Simulation summary

According to r2SCAN meta-GGA, the Cu<sub>4</sub>Al (10-10) surface (P-3m1) (9.1 Å thick film) has a D(E) averaged from about 0.2 eV below to about 0.2 eV above E<sub>F</sub> of 0.309 states/eV per atom.
At the PET-OMat-S (machine-learned potential) level, the (11-20) surface of SrRhAs (P63/mmc) (6.2 Å film) shows a γ<sub>surf</sub> of 0.87 J m-2.
According to r2SCAN+D3(BJ), monoclinic SnNbTeS2Se (Cm) has a formation energy per atom of -0.63 eV/atom.
According to HSE06 hybrid DFT, gold at the palladium position in L12 FePd<sub>3</sub> (1 out of 24) (remark: doubtful) has a total magnetic moment per cell of 36.28 Bohr magnetons.